First-principles data

beta-SiC, Si vacancy defect next to B at the Si position (VSi–BSi), in its lowest form at each charge by HSE06 (remark: the spin is unsure; not checked against measurements) → formation energy change ΔE_form at the VBM for defect charge -1 and a -1.5% hydrostatic change in cell volume -75 meV, formation energy change ΔE_form at the VBM for defect charge -1 and a +1.5% hydrostatic change in cell volume 55 meV, ΔEf at -2% biaxial strain in the (001) plane, lowest-energy defect orientation, q = -1, EF = E_VBM -313 meV, ΔEf at +2% biaxial strain in the (001) plane, lowest-energy defect orientation, q = -1, EF = E_VBM -160 meV, ΔE_form (-1% strain, uniaxial stress ∥ [110], q = -1, EF at VBM, most stable orientation) -121 meV, ΔE_form (+1% strain, uniaxial stress ∥ [110], q = -1, EF at VBM, most stable orientation) -35 meV
monoclinic HfO2 (space group P2_1/c), W at the Hf position next to Si at the Hf position (WHf–SiHf), in its lowest form at each charge by HSE06 (remark: not checked against measurements) → formation energy change ΔE_form at the VBM for defect charge +2 and a -1.5% hydrostatic change in cell volume -142 meV, formation energy change ΔE_form at the VBM for defect charge +2 and a +1.5% hydrostatic change in cell volume 103 meV, formation energy at -2% (001) biaxial strain relative to the unstrained crystal, charge state +2, Fermi level at the valence band maximum -609 meV, formation energy at +2% (001) biaxial strain relative to the unstrained crystal, charge state +2, Fermi level at the valence band maximum 200 meV, ΔEf (q = +2, EF = E_VBM) at -1% strain under uniaxial stress along [100] -83 meV, ΔEf (q = +2, EF = E_VBM) at +1% strain under uniaxial stress along [100] 72 meV
beta-Ga2O3 (space group C2/m), Fe at the Ga position next to Ca at the Ga position (FeGa–CaGa), in its lowest form at each charge by HSE06 (remark: the supercell may bias an open shell's anisotropy; not checked against measurements) → formation energy change ΔE_form at the VBM for defect charge +1 and a -1.5% hydrostatic change in cell volume 140 meV, formation energy change ΔE_form at the VBM for defect charge +1 and a +1.5% hydrostatic change in cell volume -144 meV, formation energy at -2% (001) biaxial strain relative to the unstrained crystal, charge state +1, Fermi level at the valence band maximum 311 meV, formation energy at +2% (001) biaxial strain relative to the unstrained crystal, charge state +1, Fermi level at the valence band maximum -264 meV, ΔEf (q = +1, EF = E_VBM) at -1% strain under uniaxial stress along [100] 24 meV, ΔEf (q = +1, EF = E_VBM) at +1% strain under uniaxial stress along [100] -24 meV